Calculated properties

r2SCAN run on orthorhombic RuIrO4 in No. 65 finished: V/N = 10.5 Å³ per atom